Simulation summary

* AlN, interstitial hydrogen next to calcium at the aluminum position, charge -1, spin 1/2, about Cs symmetry, nucleus: Al with 4 N at 1.88 to 1.90 Å, 4.02 Å from the atom with the most spin: PBEsol on HSE06 geometries (remark: this charge is never the stable one; the isotropic part lacks core polarization) ²⁷Al Fermi contact coupling A_iso 27.2 MHz, axial part b of the aluminum-27 hyperfine interaction (A∥ = A_iso + 2b) 2.23 MHz
* alpha-Al₂O₃, magnesium at the aluminum position next to carbon at the oxygen position, charge -1, spin 1, about C1 symmetry, nucleus: Al with 5 O at 1.85 to 2.00 Å and 1 C at 1.93 Å, 1.93 Å from the atom with the most spin: r2SCAN on HSE06 geometries (remark: the isotropic part lacks core polarization) ²⁷Al Fermi contact coupling A_iso 20.1 MHz, axial part b of the aluminum-27 hyperfine interaction (A∥ = A_iso + 2b) 4.82 MHz